Compound, Space group, System, Functional, Remark, Result
MnFeB₂ (manganese iron boride), Amm2, "(010)-oriented surface, t_film = 8.7 Å", MS-PBEl, -, electronic DOS in a window of about ±0.2 eV centered on the Fermi energy 0.416 states/eV per atom; spin polarization ratio near the Fermi energy -11.00 %; highest spin magnetic moment among all atomic sites 3.436 μB
intermetallic SrIr, Pnma, -, BEEF-vdW, -, cell volume per atom 28.7 Å³/atom
intermetallic RhAu₃Cu₄, C2/m, "(100)-oriented surface, t_film = 6.0 Å", PET-MAD-S 1.6 (machine-learned potential), -, γ_surf 1.58 J/m^2
HfMoO₄ (hafnium molybdenum oxide), I4₁/amd, "(110)-oriented surface, t_film = 5.3 Å", PBEsol, doubtful, work function φ 3.50 eV
intermetallic CrIrAl₂, Fm3̄m, "(110)-oriented surface, t_film = 8.5 Å", r²SCAN, -, γ_surf 1.79 J/m^2
Sr2B2S5, P1, "neutral Sr vacancy (10-fold site), 36-atom cell, from the pure elements", vdW-DF2, doubtful: it includes the strain energy of another functional's geometry, ΔE_f 7.37 eV
SnSiGe2, Pmm2, "neutral Ge vacancy (site 3 of 6), 32-atom cell, from the pure elements", optPBE-vdW, doubtful: it includes the strain energy of another functional's geometry, ΔE_f 1.77 eV
bismuth oxytelluride, I4/mmm, -, ωB97X, -, calculated largest eigenvalue gap in the neighborhood of the Fermi level 4.235 eV; calculated energy gap between occupied and unoccupied states 4.235 eV
intermetallic CoGa₂, Fddd, "(010)-oriented surface, t_film = 4.3 Å", MACE-MPA-0 (machine-learned potential), -, γ_surf 1.30 J/m^2
SrSnS₂ (strontium tin sulfide), Cm, "(010)-oriented surface, t_film = 8.8 Å", optB86b-vdW, doubtful: it includes the strain energy of another functional's geometry, γ_surf 0.45 J/m^2
ordered In₀.₂₅Ga₀.₇₅Se₀.₇₅S₀.₂₅, Pm, -, PBEsol+D3(BJ), -, calculated lowest direct bandgap 0.767 eV
Ti8CN3, P-4m2, "O substituting for N (site 1 of 2), 1 in 6", r²SCAN, -, substitution energy E_sub -1.58 eV
Pd₂NiTe₄ (palladium nickel telluride), C2/m, "(110)-oriented surface, t_film = 7.6 Å", PBEsol, -, electronic DOS in a window of about ±0.2 eV centered on the Fermi energy 0.464 states/eV per atom
Nb₃Al₂C (niobium aluminum carbide), P4₁32, "(001)-oriented surface, t_film = 5.3 Å", r²SCAN+rVV10, -, work function φ 3.85 eV
Zr₆C₅ (zirconium carbide), C2/m, "Ge incorporated on the C sublattice (site 1 of 3), site fraction 1/15", r²SCAN+SOC, -, electronic DOS in a window of about ±0.4 eV centered on the Fermi energy 0.268 states/eV per atom
intermetallic Au₃Ag₇Ga, P3, "Cd incorporated on the Ag sublattice (next to 7 Ag, 2 Au and 2 Ga), site fraction 1/21", r²SCAN, -, "length of lattice vector a 5.759 angstrom; unit-cell parameter c 6.976 angstrom; doped-site bond distance d_avg, averaged over the 11 nearest neighbours 2.902 angstrom; relative change in mean atomic volume 0.552 %"
CaYCuTe₃ (calcium yttrium copper telluride), P2₁/m, "(010)-oriented surface, t_film = 4.2 Å", r²SCAN, -, γ_surf 0.47 J/m^2
Be3ZnTe2S2, Cmm2, -, PBEsol, -, longitudinal sound velocity v_l (polycrystalline) 5.347 km/s; polycrystalline shear wave velocity 3.083 km/s; θ_D^el 380.4 K
intermetallic Ti₃Ga, Pm3̄n, "neutral Ti vacancy, 32-atom simulation cell, Ti-rich chemical potentials", r²SCAN+D3(BJ), -, ΔE_f 2.15 eV
ordered InSe₀.₅S₀.₅, P6₃mc, "free-standing 2D crystal, 4 monolayers", LDA, -, electron effective mass 0.15 mₑ
ordered Rb₀.₅K₁.₅NaAs, P3m1, "neutral Na-on-K antisite (next to 4 As, 4 K and 3 Na), vs. pure elements, 32 atoms/cell", r²SCAN+rVV10, -, ΔE_f 0.13 eV
VMo₃Ge₅Si₃, Pm, "Al incorporated on the Ge sublattice (site 1 of 5), site fraction 1/10", r²SCAN+SOC, -, electronic DOS in a window of about ±0.4 eV centered on the Fermi energy 0.346 states/eV per atom
Ba2LaFe3O9, P-3m1, "neutral O vacancy (site 2 of 2), 45-atom cell", vdW-DF-C09, -, electronic DOS in a window of about ±0.4 eV centered on the Fermi energy 0.361 states/eV per atom; spin polarization ratio near the Fermi energy -44.03 %; cell spin magnetic moment 32.07 μB; highest spin magnetic moment among all atomic sites 3.134 μB
NaAg₂SbBr₆, R3, "neutral Ag vacancy (site 2 of 2), vs. pure elements, 30 atoms/cell", PET-OMat-S+D3(BJ) (machine-learned potential), -, ΔE_f 0.39 eV
NbW₃Se₈ (niobium tungsten selenide), Pmm2, "As incorporated on the Se sublattice (site 2 of 4), site fraction 1/16", GFN1-xTB (tight binding), -, electronic DOS in a window of about ±0.4 eV centered on the Fermi energy 0.492 states/eV per atom
KAuS3, C2/c, -, PBEsol, -, reciprocal of the direction-averaged inverse hole effective mass 1.169 mₑ
ordered Ba₀.₅Sr₀.₅PdTe, Pc, -, HSE06, -, ρ 6.766 g/cm³; mean nearest-neighbour (NN) spacing 2.935 angstrom; length of lattice vector a 6.466 angstrom; cell length b 6.464 angstrom; unit-cell parameter c 8.747 angstrom; conventional unit-cell parameter β 111.5 °
CdSnSiO5, C2/c, "neutral Cd vacancy, 48-atom cell", TASK, -, cell spin magnetic moment 2.001 μB; highest spin magnetic moment among all atomic sites 0.790 μB
intermetallic Ba₅Al₆, P6̄m2, "La incorporated on the Ba sublattice (16-fold site), site fraction 1/15", r²SCAN, -, electronic DOS in a window of about ±0.4 eV centered on the Fermi energy 0.633 states/eV per atom
V₄AlSe₈ (vanadium aluminum selenide), F4̄3m, "Sn incorporated on the vanadium sublattice, site fraction 1/8", PBEsol, "doubtful: the cells may be in different spin or electronic states, so their differences needn't come from the stated change", substitution energy E_sub 1.68 eV
Sn₅Ge₅Si₂, P3m1, "Al incorporated on the Ge sublattice (site 1 of 5), site fraction 1/15", HSE06, doubtful, substitution energy E_sub 0.10 eV
SbS₂, C2/m, -, HLE16, -, calculated band gap E_g 1.84 eV